{"compound": "RbCdSb (rubidium cadmium antimonide)", "space_group": "P4/nmm", "system": "+2.4% biaxial strain in the (001) plane", "method": "optB88-vdW", "lowest zone-center optical phonon frequency (negative if imaginary) [cm-1]": 40.40}
{"compound": "NbMo", "space_group": "Cmmm", "method": "PET-OMat-S (machine-learned potential)", "lowest zone-center optical phonon frequency (negative if imaginary) [cm-1]": 181.2}
{"compound": "Ta-Nb-Fe-In compound TaNbFe₄In₂", "space_group": "R-3m", "method": "MACE-MPA-0 (machine-learned potential)", "lowest zone-center optical phonon frequency (negative if imaginary) [cm-1]": 110.5}
{"compound": "Zn₂HfSiO₆", "space_group": "R3", "method": "SevenNet-0 (machine-learned potential)", "lowest zone-center optical phonon frequency (negative if imaginary) [cm-1]": 83.49}
{"compound": "A-type gadolinia", "method": "CHGNet 0.3.0 (machine-learned potential)", "lowest zone-center optical phonon frequency (negative if imaginary) [cm-1]": 90.90}
{"compound": "InBP₂", "space_group": "P3m1", "method": "PET-OMAD-S (machine-learned potential)", "lowest zone-center optical phonon frequency (negative if imaginary) [cm-1]": 94.91}
{"compound": "Tl-Bi compound TlBi₂", "space_group": "P6/mmm", "method": "vdW-DF-cx", "lowest zone-center optical phonon frequency (negative if imaginary) [cm-1]": 23.83}
{"compound": "Y₂ScInN₄ (yttrium scandium indium nitride)", "space_group": "R3m", "method": "PET-MAD-S 1.6+D3(BJ) (machine-learned potential)", "lowest zone-center optical phonon frequency (negative if imaginary) [cm-1]": 97.55}
{"compound": "Li₄H₃O₃Br", "space_group": "P2₁/m", "method": "GGA-PBE", "lowest zone-center optical phonon frequency (negative if imaginary) [cm-1]": 59.49, "ε_∞ (isotropic average)": 2.414, "orientationally averaged refractive index in the long-wavelength limit": 1.554}
{"compound": "HfIrSi (hafnium iridium silicide)", "space_group": "P-62m", "method": "PET-OMat-S (machine-learned potential)", "lowest zone-center optical phonon frequency (negative if imaginary) [cm-1]": 59.75}
{"compound": "ordered InSb₀.₂₅As₀.₇₅", "space_group": "P-43m", "method": "MACE-MPA-0 (machine-learned potential)", "lowest zone-center optical phonon frequency (negative if imaginary) [cm-1]": 47.81}
{"compound": "Li₂PBiO₆", "space_group": "R3", "method": "MACE-MPA-0 (machine-learned potential)", "lowest zone-center optical phonon frequency (negative if imaginary) [cm-1]": 107.8}